Calculated properties

HSE06 on r2SCAN geometries predicts that a Zn atom (bonded to 4 O at 1.92 to 2.17 Å) in InGaZnO4 (amorphous, quench rate = 270 K/ps) (pristine, quenched model 1) (remark: such values missed their lab check; a learned potential made the glass) has a quadrupole coupling C_Q of ⁶⁷Zn of 28.5 MHz.
r²SCAN predicts that a Zn atom (bonded to 3 O and 1 H; to 4 O without the defect; 2.07 Å from the defect) at an O vacancy holding one H (charge +1; as H on metal; the missing O was bonded to 2 In and 1 Zn; nearest metals In at 2.0 Å, Zn at 2.1 Å, In at 2.1 Å, Ga at 3.5 Å and In at 3.5 Å) in a-In–Ga–Zn–O with cation ratio In:Ga:Zn = 4:2:3 (remark: such values missed their lab check; a learned potential made the glass) has a quadrupole coupling C_Q of ⁶⁷Zn of 53.0 MHz and a field-gradient asymmetry η of 0.27.
HSE06 on r2SCAN geometries gives a Zn atom (bonded to 4 O; 3.00 Å from the defect) at interstitial H (charge -1; as a hydroxyl; nearest metals Zn at 2.5 Å, Zn at 2.5 Å, Zn at 2.6 Å, Zn at 2.8 Å and Zn at 3.0 Å) in amorphous In-Ga-Zn oxide (In:Ga:Zn = 1:3:6) (remark: such values missed their lab check; a learned potential made the glass; it may ionize in a larger cell; metals trap two of the electrons, and in HSE06 such forms are almost never as stable as charge +1) a quadrupole coupling C_Q of ⁶⁷Zn of -17.4 MHz.
LAK on r2SCAN geometries predicts that a Zn atom (bonded to 5 O; to 4 O without the defect; 2.70 Å from the defect) at interstitial H (charge -1; as a hydroxyl; nearest metals In at 2.5 Å, Zn at 2.7 Å, Zn at 2.7 Å, Zn at 2.7 Å and Zn at 2.7 Å) in amorphous In-Ga-Zn oxide (In:Ga:Zn = 1:1:4) (remark: such values missed their lab check; a learned potential made the glass; metals trap two of the electrons, and in HSE06 such forms are almost never as stable as charge +1; includes a lasting rearrangement of the glass) has a quadrupole coupling C_Q of ⁶⁷Zn of -14.1 MHz.
LAK on r2SCAN geometries gives a Zn atom (bonded to 4 O at 1.90 to 2.04 Å) (the lower in coupling of 2 such) in a-In–Ga–Zn–O with cation ratio In:Ga:Zn = 5:1:6 (pristine, quenched model 4) (remark: such values missed their lab check; a learned potential made the glass) a quadrupole coupling C_Q of ⁶⁷Zn of -21.1 MHz.
LAK on r2SCAN geometries predicts that a Zn atom (bonded to 4 O; 3.77 Å from the defect) at an O vacancy (charge +2; the missing O was bonded to 2 Ga and 1 Zn; nearest metals Ga at 2.1 Å, Zn at 2.4 Å, Zn at 3.1 Å, Ga at 3.2 Å and Zn at 3.5 Å) in a-In–Ga–Zn–O with cation ratio In:Ga:Zn = 1:1:2 (remark: such values missed their lab check; a learned potential made the glass) has a quadrupole coupling C_Q of ⁶⁷Zn of 14.6 MHz.
r²SCAN predicts that a Zn atom (bonded to 4 O; 3.66 Å from the defect) at interstitial H (charge +1; as a hydroxyl; nearest metals Zn at 2.5 Å, Zn at 2.7 Å, Zn at 2.8 Å, Ga at 2.8 Å and Ga at 3.1 Å) in amorphous oxide of Ga and Zn in the atomic ratio 1:2 (remark: such values missed their lab check; a learned potential made the glass; includes a lasting rearrangement of the glass) has a quadrupole coupling C_Q of ⁶⁷Zn of -17.5 MHz and a field-gradient asymmetry η of 0.33.